Compound  Space group  Functional  Result
VFeBeGa  F-43m  DFT (r2SCAN)  volume per atom 11 A^3/atom
CaLaNiSi  R3m  r2SCAN+rVV10  Si 3p electron count per atom (filled states) 3.3; mean energy of the filled silicon 3p states measured from the Fermi level -2.54 eV
Th3Al2C2  No. 139  DFT (r2SCAN)  Th 6d partial density of states at the Fermi level per eV per Th atom 0.33; Th 5f partial density of states at the Fermi level per eV per Th atom 0.13; Al 3p partial density of states at the Fermi level per eV per Al atom 0.15; C 2p partial density of states at the Fermi level per eV per C atom 0.10
CuCoF4  No. 140  r2SCAN+U  copper site moment -0.76 μ_B; cobalt site moment 2.71 μ_B
antiperovskite Fe3SnN  No. 221  DFT (r2SCAN)  magnetic moment per atom 1.3 μB/atom
RbLiHfSe3  No. 11  hybrid DFT (HSE06)  calculated min. direct gap 1.90 eV; calculated Eg (with SOC) 1.77 eV; calculated smallest same-k valence-to-conduction gap with SOC 1.77 eV
YSc4As5  Immm  DFT (r2SCAN)  modulus of rigidity 59.3 GPa; Young's modulus (Y) 146 GPa; lateral contraction ratio ν 0.23; mass density 4.99 g/cm3; inverse volume compressibility 88.8 GPa; universal anisotropic index 0.37
K2SrCdP2  No. 26  r2SCAN+rVV10  energy spacing of the two uppermost valence bands 0.00 eV